Simulation summary

- MgCd3O4 (space group Amm2), (010) surface, 13.0 Å film: PBE+D3(BJ) IP 5.5 eV
- α-NaFeO2-type potassium bismuth sulfide, (101̄0) face, d_slab = 3.6 Å: r²SCAN IP 3.9 eV
- 2H-CuInO2 (space group P63/mmc), (11-20) surface, 8.3 Å film: r2SCAN+D3(BJ) IP 4.6 eV
- CdPbS₂ (space group R3̄m), (101̄0) face, d_slab = 6.9 Å: PBE0@PBE IP 6.3 eV
- AlIn₄P₅ (space group R3m), (112̄0) face, d_slab = 4.1 Å: LDA IP 5.7 eV
- CsO₂Sb (space group C2/c), (001) face, d_slab = 9.4 Å: LAK IP 4.6 eV
- Bi₂Br₃I₃ (space group Cm), 2D form, 2-layer: r2SCAN+rVV10 (remark: doubtful) IP 6.7 eV
- indium nitride, (110)-cut slab, ~11 Å thick, outermost In replaced by Ga: MS2 IP 5.7 eV
- AsGaInSb (space group R3m), (112̄0) face, d_slab = 6.6 Å: PBE+D3(BJ) IP 4.7 eV
- BiSbTe₃ (space group R3m), 2D form, 3-layer: PBE+D3(BJ) (remark: doubtful) IP 4.8 eV
- HfSSe (space group P3̄m1), 2D form, 1L nanosheet: LDA (remark: doubtful) IP 5.8 eV
- BaBiClO₂ (space group Cmcm), (100) face, d_slab = 5.8 Å: r2SCAN+D3(BJ) IP 6.5 eV